First-principles data

Calculations on Cl2 Cr1 I1 (Cmcm) with rVV10 (remark: not the ground state) yield a net moment of 0.75 μB per atom. With TASK, we obtain for Hf1 O4 V1 (C2/m) a net moment of 0.17 μB per atom. With r2SCAN meta-GGA, we obtain for a (100) film of SrMnRhGe2 (about 8 Å thick, with Cu for the outermost Mn) a net moment of 0.35 μB per atom. With vdW-DF2, we obtain for the (110) surface of CaV3O8 (C2/m) (9.3 Å film) a net moment of 0.08 μB per atom. Calculations on Ag3 Co2 Cu3 (C2/m) with r2SCAN meta-GGA yield a net moment of 0.46 μB per atom. With rVV10, we obtain for 1T''-VTe<sub>2</sub> a net moment of 0.01 μB per atom. With HSE06 hybrid DFT, we obtain for the (110) facet of Hf3 Ir1 Mn2 (P4/mmm) (film thickness 8.9 Å) a net moment of 0.54 μB per atom. With HSE06 hybrid DFT, we obtain for Mn2 Pb1 Sc2 Si1 (Imma) a net moment of 1.29 μB per atom. Calculations on Al1 Mn1 (Pm-3m) with DFT-LDA yield a net moment of 0.89 μB per atom. With r2SCAN meta-GGA, we obtain for the (110) facet of Fe4 Ga1 Ti3 (P4/mmm) (film thickness 10.3 Å) (remark: doubtful) a net moment of 0.42 μB per atom. With r2SCAN meta-GGA, we obtain for a (001) surface slab of In1 Ti1 (film thickness ca. 10 Å, Miller–Bravais indices {10-10} in the hexagonal parent, Cd substitution at the outermost In positions) a net moment of 0.78 μB per atom. With HSE06 hybrid DFT, we obtain for the (110) facet of Hf1 Mn2 Nb1 (P4/mmm) (film thickness 6.5 Å) a net moment of 0.95 μB per atom. Calculations on Pt1 Se6 V2 (C2/m) with HISS yield a net moment of 0.31 μB per atom. With HSE12s, we obtain for the (010) facet of B1 Fe3 (Pnma) (film thickness 13.0 Å) a net moment of 2.14 μB per atom. With rMS-RPBEl, we obtain for Co1 Si1 (Pnma) a net moment of 0.21 μB per atom. Calculations on the (100) facet of Ni2 Pu2 Sn1 (P4/mbm) (film thickness 10.6 Å) with DFT (PBEsol) (remark: not the ground state) yield a net moment of 2.09 μB per atom. Calculations on the (110) facet of Ni2 Sn1 U1 (Fm-3m) (film thickness 4.5 Å) with r2SCAN meta-GGA yield a net moment of 0.53 μB per atom. Calculations on Ge1 Ir1 Mn1 Ru1 (F-43m) with DFT (PBEsol) yield a net moment of 1.00 μB per atom. When Co1 Pd1 (Fm-3m) is measured, the saturation moment per atom is 1.16 μB (extrapolated to 0 K and infinite field, magnetic induction). With r2SCAN meta-GGA, we obtain for Co1 Pd1 (R-3m) a net moment of 1.08 μB per atom. Calculations on Ni7 Ru1 (P-6m2) with r2SCAN meta-GGA yield a net moment of 0.81 μB per atom. Calculations on the (100) facet of Bi2 Cu1 U1 (P4/nmm) (film thickness 9.0 Å) with DFT (PBEsol) (remark: not the ground state) yield a net moment of 0.63 μB per atom. With DFT (PBEsol), we obtain for the (111) facet of fcc Co (film thickness 6.0 Å) a net moment of 1.71 μB per atom. With r2SCAN meta-GGA, we obtain for a (100) surface slab of Co1 Fe2 Ni2 Pd1 (approximately 11 Å thick, indexed in the ordered unit cell, with Mn on the outermost Ni sites) a net moment of 2.00 μB per atom. With HSE06 hybrid DFT, we obtain for the (110) surface of CrMn2Ga (P4/mmm) (4.0 Å film) a net moment of 3.36 μB per atom. With rVV10, we obtain for a 2D sheet of Pt2 Se10 Sn1 V2 (Cm) (N = 2 layers) a net moment of 0.14 μB per atom. Calculations on the (100) surface of LaRuFeP2 (I-4m2) (3.9 Å film) with HISS yield a net moment of 0.60 μB per atom. With HSE06 hybrid DFT, we obtain for the (101) facet of Mn5 Nb4 Zr1 (P4/mmm) (film thickness 9.0 Å) a net moment of 0.52 μB per atom. With DFT (PBEsol), we obtain for the (010) facet of Co5 Pt6 W1 (Cmmm) (film thickness 17.0 Å) a net moment of 0.74 μB per atom. Calculations on the (110) facet of Cr1 Pd4 (I4/m) (film thickness 8.6 Å) with HISS (remark: not the ground state) yield a net moment of 0.75 μB per atom. With r2SCAN meta-GGA, we obtain for the (100) surface of CeOBiS2 (P4/nmm) (8.1 Å film) a net moment of 0.13 μB per atom. Calculations on MoCo2Ni (I-4m2) with HSE06 hybrid DFT yield a net moment of 0.77 μB per atom. Calculations on the (100) facet of Fe1 Pd1 Rh1 (P4/nmm) (film thickness 5.4 Å) with r2SCAN meta-GGA yield a net moment of 1.51 μB per atom.